Simulation summary

Sn2AgLi2, (001) surface slab, film thickness ~10 Å, plane indexed on the ordered lattice by r2SCAN meta-GGA (remark: doubtful) -> electronic DOS in a window of about ±0.2 eV centered on the Fermi energy 0.511 states/eV per atom
hcp lead [No. 194], (0001) face, 17.5 Å thick film by LDA (VWN) -> electronic DOS in a window of about ±0.2 eV centered on the Fermi energy 0.508 states/eV per atom
trigonal zirconium ditelluride [No. 164], ultrathin sheet, 2L by LDA+SOC -> electronic DOS in a window of about ±0.2 eV centered on the Fermi energy 0.358 states/eV per atom
tetragonal CoFeCaP2 [No. 119] by DFT-LDA -> electronic DOS in a window of about ±0.2 eV centered on the Fermi energy 0.508 states/eV per atom